## an isolated pair of neutral Ge and Cs atoms, lowest electronic state found, spin-unrestricted
scalar-relativistic r²SCAN results
net number of unpaired spins at a separation of 1.4 Å: 1
net number of unpaired spins at a separation of 1.5 Å: 1
net number of unpaired spins at a separation of 1.6 Å: 1
net number of unpaired spins at a separation of 1.8 Å: 1
net number of unpaired spins at a separation of 2 Å: 1
net number of unpaired spins at a separation of 2.2 Å: 1

## an isolated pair of neutral Co and Cs atoms, lowest electronic state found, spin-unrestricted
scalar-relativistic r²SCAN results
net number of unpaired spins at a separation of 1.5 Å: 0.00
net number of unpaired spins at a separation of 1.6 Å: 0.00
net number of unpaired spins at a separation of 1.8 Å: 2
net number of unpaired spins at a separation of 2 Å: 2
net number of unpaired spins at a separation of 2.2 Å: 2
net number of unpaired spins at a separation of 2.4 Å: 2

## pair of neutral Ru and Xe atoms in vacuum, lowest-energy state found, separate α and β spatial orbitals
scalar-relativistic r²SCAN results
remark: spin-contaminated, so the true ground state's may differ
net number of unpaired spins at a separation of 0.5 Å: 0.00
net number of unpaired spins at a separation of 0.7 Å: 0.00

## an isolated pair of neutral Te and Os atoms, lowest electronic state found, spin-unrestricted
scalar-relativistic r²SCAN results
remark: spin-contaminated, so the true ground state's may differ
net number of unpaired spins at a separation of 0.6 Å: 0.00

## pair of neutral Co and Re atoms in vacuum, lowest-energy state found, separate α and β spatial orbitals
scalar-relativistic r²SCAN results
net number of unpaired spins at a separation of 1.3 Å: 2
net number of unpaired spins at a separation of 1.4 Å: 2
net number of unpaired spins at a separation of 1.5 Å: 4
net number of unpaired spins at a separation of 1.6 Å: 4
net number of unpaired spins at a separation of 1.8 Å: 4
net number of unpaired spins at a separation of 2 Å: 6

## an isolated pair of neutral Os and Pb atoms, lowest electronic state found, spin-unrestricted
scalar-relativistic MP2 results
remark: less sure, as one determinant describes the pair poorly; unlike r2SCAN's
net number of unpaired spins at a separation of 2.4 Å: 0.00

## pair of neutral Si and Cs atoms in vacuum, lowest-energy state found, separate α and β spatial orbitals
scalar-relativistic r²SCAN results
net number of unpaired spins at a separation of 1.2 Å: 1
net number of unpaired spins at a separation of 1.3 Å: 1
net number of unpaired spins at a separation of 1.4 Å: 1
net number of unpaired spins at a separation of 1.5 Å: 1
net number of unpaired spins at a separation of 1.6 Å: 1
net number of unpaired spins at a separation of 1.8 Å: 1

## pair of neutral Ne and Ag atoms in vacuum, lowest-energy state found, separate α and β spatial orbitals
scalar-relativistic PBE0 results
remark: unlike r2SCAN's
net number of unpaired spins at a separation of 0.35 Å: 1